Simulation summary

Q: What does CAM-B3LYP give for Pb_Bi in monoclinic BiO4V (C2) (1-in-4 replacement) (remark: doubtful)?
A: The computed width of the largest electronic gap close to EF is 4.099 eV.

Task: estimate the HSE12s result for CuSO4 (Pnma) (remark: not the ground state; doubtful).
Answer: computed width of the largest electronic gap close to EF 5.149 eV

Task: estimate the HSE06 result for P_O (site 2 of 3) in orthorhombic AsLi2NaO4 (Pmn2_1) (1-in-16 replacement).
Answer: computed width of the largest electronic gap close to EF 1.865 eV, computed occupied-unoccupied gap 1.723 eV, net μ_spin per cell 1 Bohr magnetons and largest on-site spin moment 0.414 Bohr magnetons

Task: estimate the DD-r2SCANH result for SrZnC2O6 (R-3).
Answer: computed width of the largest electronic gap close to EF 8.360 eV and computed occupied-unoccupied gap 8.360 eV